Computed values

hydrogen-passivated Si0.5Ge0.5(100)-2×1 surface (one H on each dimer atom), Al atom (in C4H10Al; bonded to 2 C, and to Ge of the surface) of reacted AlEt3 (split into C4H10Al (on Ge) and C2H5 (on Si)), coverage 0.82 per nm² by r2SCAN+rVV10 (remark: one random arrangement of the alloy; other products may be lower) → minimum bond distance r_min(Al–C) 1.96 Å, longest Al-C bond distance 1.97 Å, interatomic distance of the Al-Ge bond (adsorbate to substrate) 2.48 Å, height h above the top non-H atom of the adsorbate-free slab 2.5 Å
bare NiSi (010) substrate (Pnma axes, b < a, c), Al atom (bonded to 3 C, and to 2 Ni of the surface) of intact adsorbed AlMe3, coverage 0.89 per nm² by r2SCAN+rVV10 (remark: the thin slab distorts; the surface is metastable, as it has a lower form; at best metastable, as a reacted form is lower) → minimum bond distance r_min(Al–C) 1.95 Å, longest Al-C bond distance 2.14 Å, interatomic distance of the Al-Ni bond (adsorbate to substrate) 2.40 Å, height h above the top non-H atom of the adsorbate-free slab 2.1 Å